Calculated properties

Q: What does transition-state theory on optB88-vdW//r²SCAN+rVV10 (no better than guessing on published processes) give for the initial uptake of MoO2Cl2 after the inhibitor bis(dimethylamino)dimethylsilane (100 Pa; a full layer wherever it stays) on bare Mo(110) vs. hydroxylated monoclinic ZrO$_{2}$(-111) (4.5 bridging OH nm⁻²) (10 Pa precursor partial pressure) (remark: r2SCAN+rVV10 missed its lab check on sticking probabilities; first steps on ideal surfaces, not a film's selectivity; this approach missed its lab check on selectivity; uptake on Mo(110) is rough)?
A: The log10 of the Mo(110)/ZrO$_{2}$ uptake rate ratio at 250 °C is 21.0.